First-principles data

rev-vdW-DF2//r²SCAN+rVV10 run on SiO2(101) surface (α-cristobalite) bearing 4.9 OH/nm² as single silanols, reaction O-SiMe3* + H2O2 → O-SiMe2(OMe)* + H2O (oxidant's insertion; following O-H* + SiMe3(NMe2) → O-SiMe3* + HNMe2; the grafted Si is bonded to one O of the surface), 1.63 nm² cell (remark: not checked against measurements) finished: binding energy before reaction (negative if bound) = -0.70 eV, E_rxn (separated products vs. separated reactants) = -3.42 eV, reaction energy at the most stable site found, from separated reactants to separated products = -3.67 eV, ΔE_rxn from the separated reactants to the adsorbed products, prior to desorption = -4.10 eV, energy cost of desorbing the gaseous product from the surface = 0.68 eV